Crystal	Symmetry	Case	Method	Result
CaTaO2N	Pna21	(100) face	DFT (r2SCAN)	surface energy 1.38 J/m2
Th2Cu2Sn	P4/mbm	(301) face	DFT (r2SCAN)	work function 3.30 eV
ZrTiNbN4	Amm2	neutral N monovacancy (V_N)	DFT (r2SCAN)	change of the net moment by a vacancy 0.00 μB
La2Ni4ZnSi3	P-4m2	(112) face, spin-restricted	DFT (r2SCAN)	surface energy 1.30 J/m2
Ti3ON	R3c	-	DFT (r2SCAN)	formation energy -1.95 eV/atom
HfZr2N3	P-3m1	(10-13) face	DFT (r2SCAN)	surface energy 1.91 J/m2
beta-TaON	P21/c	-	DFT (PBEsol)	shear modulus 138 GPa; Young's modulus 357 GPa
Sr4RhPt	C2/c	-	DFT (r2SCAN)	volume 32.4 Å³/atom